With EAM (force field), we obtain for the (11-20) intermetallic TiW6 surface in R-3 (d_slab = 11.8 Å) a γ_surf of 3.1 J/m2. With r²SCAN, we obtain for a (110)-cut slab of intermetallic CaLa4Au5 (approx. thickness: 10 Å, orientation: {110} (parent cubic basis)) a work function of 2.8 eV. Calculations on Pd substituting for Pt in A15 Mo3Pt in Pm-3n (1 in 8) with r²SCAN yield a substitutional energy of 0.8 eV. With BEEF-vdW, we obtain for vanadium at the titanium position in intermetallic TiNb2Cu in P4mm (1 out of 8) (remark: doubtful: it includes the strain energy of another functional's geometry) a substitutional energy of 0.4 eV. Calculations on a neutral strontium vacancy in strontium gold zinc silicide (Sr2Au4ZnSi3) in P-4m2 (30-atom supercell, referenced to the pure elements) with DFT-LDA (remark: doubtful: it includes the strain energy of another functional's geometry) yield a formation enthalpy of 4.5 eV. With HISS, we obtain for the (010) face of magnesium mercury telluride (MgHg2Te3) in Cc (d_slab = 13.7 Å) an EA of 4.0 eV. Calculations on Zn substituting for Au in hcp Au in P63/mmc (1 in 36) with GGA-PBEsol (remark: doubtful) yield a substitutional energy of -0.7 eV. Calculations on the (101) surface of CaLaCo4As4 in P4/mmm (7.4 Å film) with r²SCAN (remark: doubtful) yield a γ_surf of 1.1 J/m2.